Simulation summary

compound & space group & system & theory & remark & calculated band gap [eV] \\
\hline
ScTeY & P4/nmm & (100) surface, film 10.5 angstroms in thickness & HSE06 & - & 0.00 \\
Cl5Cs2Tl3 & C2/m & (100) surface, film 13.3 angstroms in thickness & LDA & - & 3.00 \\
Bi2GeRh3 & Cmc2_1 & (010) surface, film 10.1 angstroms in thickness & r2SCAN & - & 0.00 \\
Be3S2Se & C2/m & - & HSE06+D3 & - & 4.35 \\
ordered Cd0.8Zn0.2S0.8Se0.2 & R3m & - & sX-LDA & - & 1.74 \\
Ge2Mo3Si4 & C2 & - & HSE06 & - & 0.46 \\
AgHgRbSe2 & C2/m & - & HSE06 & - & 0.84 \\
O3Ru & P6_322 & (11-20) surface, film 4.7 angstroms in thickness & HSE12 & doubtful & 0.78 \\